{"formula": "Sn₆Ag₃Sr₂", "sg": "P6̄2m", "xc": "DFT (r2SCAN)", "computed band gap [eV]": 0.00}
{"formula": "TiP₄O₁₂", "sg": "Pbcn", "xc": "r2SCAN shifted to the HSE06 gap", "refractive index at long wavelengths": 1.65, "electronic permittivity": 2.72, "refractive index at 589 nm": 1.68, "birefringence at long wavelengths": 0.078, "birefringence at 589 nm": 0.089, "Abbe number": 33}
{"formula": "InPb₂Na₂Br₇", "sg": "Imm2", "xc": "r2SCAN+rVV10", "mean electron mass [electron masses]": 0.32}
{"formula": "Li4MnVW2O12", "sg": "P1", "xc": "hybrid DFT (HSE06)", "computed band gap [eV]": 2.33}